| crystal | space group | case | method | remark | result |
|---|---|---|---|---|---|
| phosphorus(III) iodide | P6_3, #173 | - | rev-vdW-DF2 | - | calculated VBM–CBM gap 1.8 eV |
| VZrC2 | R-3m, #166 | - | PET-OMAD-S (machine-learned potential) | without LO-TO splitting | highest-frequency Γ mode without LO–TO splitting 698 1/cm |
| ZrS2 | Fm-3m | - | GGA-PBEsol | - | volume 20 Å^3/atom |
| GeCSe4 | C2/m, #12 | P = 1.5 GPa | GGA-PBEsol | - | unit-cell parameter a 11.07 angstrom; cell length b 6.203 angstrom; c 8.292 angstrom; mass per unit volume 4.673 g cm⁻³; mean nearest-neighbour distance 2.035 angstrom; minimum first-shell coordination distance d_min of Se 1.826 angstrom |